Calculations on ordered InSe$_{0.5}$S$_{0.5}$ (space group Pmn2$_{1}$, no. 31) with DFT (PBE) yield a directionally averaged hole effective mass (harmonic mean) of 0.625 m_e, a polycrystalline shear modulus in the Voigt-Reuss-Hill approximation of 14.72 GPa, an E$_{VRH}$ of 34.85 GPa, a polycrystalline Poisson's ratio ν (Hill average) of 0.183 and a polycrystalline longitudinal elastic wave velocity v$_{l}$ of 2.707 km s⁻¹.
Calculations on bismuth selenobromide (space group Pnma, no. 62) with MS2 yield a directionally averaged hole effective mass (harmonic mean) of 1.272 m_e.
Calculations on niobium oxyphosphate (space group P4/nmm, no. 129) with WC (remark: doubtful) yield a directionally averaged hole effective mass (harmonic mean) of 1.931 m_e.
Calculations on Cu3VSe3S (space group R3m) with DFT (PBEsol) yield a directionally averaged hole effective mass (harmonic mean) of 0.530 m_e and a formation energy referenced to the P$\bar{4}$3m phases of Cu$_{3}$VSe$_{4}$ and Cu$_{3}$VS$_{4}$ of -2.158 meV per atom.
With DFT (LDA), we obtain for SnZnTe$_{2}$ (space group R3m, no. 160) (remark: doubtful: the gap is so narrow that the bands may be inverted) a directionally averaged hole effective mass (harmonic mean) of 0.245 m_e.
Calculations on Zn2CdHg3Te6 (space group Cm) with DFT (r2SCAN) yield a directionally averaged hole effective mass (harmonic mean) of 0.113 m_e and a formation energy referenced to the Cm phases of ZnHgTe$_{2}$ and CdHgTe$_{2}$ of 7.725 meV per atom.
With r²SCAN+D3(BJ), we obtain for a 2D sheet of BiSbTe$_{3}$ (space group C2/m, no. 12) (layer count 2) a directionally averaged hole effective mass (harmonic mean) of 0.289 m_e.
Calculations on GeLu$_{2}$TiO$_{6}$ (space group R3, no. 146) with optB88-vdW (remark: doubtful) yield a directionally averaged hole effective mass (harmonic mean) of 2.272 m_e.
Calculations on a 2D sheet of PAsO$_{4}$ (space group Pnma, no. 62) (1L) with r²SCAN+D3(BJ) (remark: doubtful) yield a directionally averaged hole effective mass (harmonic mean) of 4.776 m_e.
Calculations on Na$_{6}$Li$_{2}$HfO$_{6}$ (space group P1, no. 1) with DFT (PBEsol) (remark: doubtful) yield a directionally averaged hole effective mass (harmonic mean) of 5.715 m_e.
With DFT (PBEsol), we obtain for NaLiTaNbS$_{6}$ (space group R3, no. 146) a directionally averaged hole effective mass (harmonic mean) of 1.014 m_e.
Calculations on B$_{4}$P$_{3}$N (space group P$\bar{4}$3m, no. 215) with DFT (PBE) yield a directionally averaged hole effective mass (harmonic mean) of 0.281 m_e, a polycrystalline shear modulus in the Voigt-Reuss-Hill approximation of 182.2 GPa, an E$_{VRH}$ of 412.3 GPa, a largest normal-mode wavenumber at the simulation cell's Brillouin-zone center of 861.4 cm⁻¹ and a formation energy referenced to the F$\bar{4}$3m phases of BN and BP of 341.8 meV per atom.